First-principles data

Ni3RhSi2 in Pmc21 by r2SCAN meta-GGA → orbital-resolved DOS at E_F for Ni 3d (eV⁻¹ per Ni atom) 0.29, orbital-resolved DOS at E_F for Rh 4d (eV⁻¹ per Rh atom) 0.39, orbital-resolved DOS at E_F for Si 3p (eV⁻¹ per Si atom) 0.15
Hf₄GaAlN₂ in P6̄m2 by r2SCAN meta-GGA → nearest-neighbour Hf–N distance 2.23 angstrom, nearest-neighbour Hf–Ga distance 2.87 angstrom, nearest-neighbour Hf–Al distance 2.93 angstrom
Pd₄In in C2/m by r2SCAN meta-GGA → nearest-neighbour Pd–In distance 2.72 angstrom
HfNb2Cr8Al in R3m by r2SCAN meta-GGA → volume-normalised absorption cross-section of a small spherical particle in water over 400–700 nm 9.0 μm²/μm³, volume-normalised absorption cross-section of a small spherical particle in water over 700–1350 nm 2.9 μm²/μm³
MgPdCu in Cm by r2SCAN meta-GGA → first-neighbor distance r(Cu–Cu) 2.58 angstrom, nearest-neighbour Mg–Cu distance 2.62 angstrom, nearest-neighbour Pd–Cu distance 2.62 angstrom
Ag₄AuIn in Cmmm by r2SCAN meta-GGA → first-neighbor distance r(Ag–Ag) 2.90 angstrom, nearest-neighbour Au–In distance 2.91 angstrom
Zn₃Al₁₂Ge in P4/mmm by r2SCAN meta-GGA → worst-axis resistivity scaling figure of merit ρ_0 × λ 7.48 ×10⁻¹⁶ Ω m²
PdTl₂ in I4/mcm by r2SCAN meta-GGA → real part of the relative permittivity at 633 nm -17, imaginary relative permittivity (2nk) at 633 nm 17
HfV2 in I4/mmm by r2SCAN meta-GGA → 450 nm reflectance 49 %, 550 nm reflectance 49 %, 633 nm reflectance 49 %, 650 nm reflectance 48 %
KErS₂ in R3̄m by r²SCAN+rVV10 → mean Bader effective charge Q_B of K 0.80 e, mean Bader effective charge Q_B of Er 1.98 e, mean Bader effective charge Q_B of S -1.39 e
SrLaTe₂ in R3̄m by r²SCAN+rVV10 → real part of the relative permittivity at 633 nm 3.0, imaginary relative permittivity (2nk) at 633 nm 2.2
CsErTa₆Br₁₈ in P3̄1c by r²SCAN+rVV10 → average electron effective mass 5.20 m_0